With r2SCAN, we obtain for YScAlN3 (Cm) a volume of 12 Å^3/atom.

Calculations on Mn<sub>5</sub>Co<sub>6</sub>Si (Immm, no. 71) with PBEsol yield a volume of 11 Å^3/atom.

With PBEsol, we obtain for Ba2ZnAgPb2 (C2/m) a volume of 32 Å^3/atom.

With rev-vdW-DF2, we obtain for HfZrTaS<sub>6</sub> (Cm, no. 8) a volume of 21 Å^3/atom.

Calculations on Mg3BeGe4P8 (C2) with MACE-MPA-0 (machine-learned potential) yield a volume of 21 Å^3/atom.

With PBEsol, we obtain for Cu<sub>4</sub>Hg<sub>2</sub>SiGeS<sub>4</sub>Se<sub>4</sub> (P1, no. 1) a volume of 21 Å^3/atom.

Calculations on Hf<sub>2</sub>CuGe<sub>2</sub> (C2/m, no. 12) with r2SCAN yield a volume of 17 Å^3/atom.

With PET-OMat-S (machine-learned potential), we obtain for TiFeCuAl (F-43m, no. 216) a volume of 13 Å^3/atom.